| crystal | space group | system | functional | result |
|---|---|---|---|---|
| Bi2Cs3 | No. 15 | - | rMS-RPBEl | density of states within about 0.4 eV of the Fermi level 0.903 states/eV per atom |
| SnGaCu6 | No. 187 | - | LDA | density of states within about 0.4 eV of the Fermi level 0.290 states/eV per atom |
| Al3MnV12 | No. 47 | neutral vanadium-site vacancy (v_V) (site 1 of 5), 32-atom cell | PBEsol | density of states within about 0.4 eV of the Fermi level 1.208 states/eV per atom |
| ZnCuNiSr | No. 160 | Al substitutional on Zn (Al_Zn), 1 in 8 | r2SCAN | density of states within about 0.4 eV of the Fermi level 0.482 states/eV per atom |
| hexagonal zirconium monophosphide | No. 194 | B substitutional on P (B_P) (site 1 of 2), 1 in 16 | PBEsol | density of states within about 0.4 eV of the Fermi level 0.313 states/eV per atom |
| Ti4Ru3Cu | Pmmm | Sc substituting for Ti (next to 4 Cu and 4 Ru), 1 in 16 | HSE06 | density of states within about 0.4 eV of the Fermi level 0.426 states/eV per atom |
| δ-Pd2Al3 | P-3m1 | - | r2SCAN | density of states within about 0.4 eV of the Fermi level 0.221 states/eV per atom |
| GaNi2La2 | No. 15 | Cd substitutional on Ga (Cd_Ga), 1 in 6 | BEEF-vdW | density of states within about 0.4 eV of the Fermi level 0.791 states/eV per atom |
| NbSi | P213 | - | SCAN | density of states within about 0.4 eV of the Fermi level 0.455 states/eV per atom |
| SrNi4Cu8 | C2/m | - | r2SCAN | density of states within about 0.4 eV of the Fermi level 0.576 states/eV per atom |
| hcp cobalt | - | substitutional Ge (Ge_Co), 4.17% Ge | PBEsol | density of states within about 0.4 eV of the Fermi level 1.015 states/eV per atom; spin polarisation near the Fermi level -41.76 %; net spin moment of the cell 34.66 μB; largest spin moment on one atom 1.619 μB |
| PtPd3La6Ge4 | No. 5 | - | r2SCAN | density of states within about 0.4 eV of the Fermi level 0.723 states/eV per atom; energy of mixing from La3Pd2Ge2 and La3Pt2Ge2 in the Immm structure 0.892 meV/atom |
| SnSb3 | No. 166 | Si substitutional on Sb (Si_Sb), 1 in 24 | BEEF-vdW | density of states within about 0.4 eV of the Fermi level 0.359 states/eV per atom |
| Nb3S4 | No. 176 | Fe substitutional on Nb (Fe_Nb), 1 in 12 | AM05 | density of states within about 0.4 eV of the Fermi level 0.438 states/eV per atom; spin polarisation near the Fermi level -3.15 %; net spin moment of the cell 2.452 μB; largest spin moment on one atom 2.531 μB |
| SnSi3CGe3 | No. 25 | N substitutional on C (N_C), 1 in 4 | r2SCAN | density of states within about 0.4 eV of the Fermi level 0.146 states/eV per atom |
| In3Ga3Se8 | R-3m | Cl substituting for Se (next to 2 Ga and 2 In), 1 in 16 | BEEF-vdW | density of states within about 0.4 eV of the Fermi level 0.311 states/eV per atom |
| Al2IrRu3Ti2 | No. 123 | - | MS1 | density of states within about 0.4 eV of the Fermi level 0.305 states/eV per atom |
| Mo4W8V | No. 166 | - | GAM | density of states within about 0.4 eV of the Fermi level 0.441 states/eV per atom |
| FeCoAl12 | Amm2 | - | HSE06 | density of states within about 0.4 eV of the Fermi level 0.282 states/eV per atom |
| Rh3Ir2 | No. 2 | neutral Rh-site vacancy (V_Rh) (site 3 of 3), 30-atom cell | r2SCAN | density of states within about 0.4 eV of the Fermi level 1.116 states/eV per atom |
| TaFeSi | Pnma | W substituting for Ta, 1 in 8 | mBEEF | density of states within about 0.4 eV of the Fermi level 0.633 states/eV per atom |
| TiAu2 | I4/mmm | - | HSE06 | density of states within about 0.4 eV of the Fermi level 0.316 states/eV per atom; spin polarisation near the Fermi level 30.37 %; largest spin moment on one atom 0.732 μB |
| ZnIr5W4 | No. 123 | neutral interstitial C atom (C_i), 40-atom cell | r2SCAN | density of states within about 0.4 eV of the Fermi level 0.429 states/eV per atom |
| MgTi3C | Pm-3m | In substituting for Mg, 1 in 8 | LDA | density of states within about 0.4 eV of the Fermi level 0.655 states/eV per atom |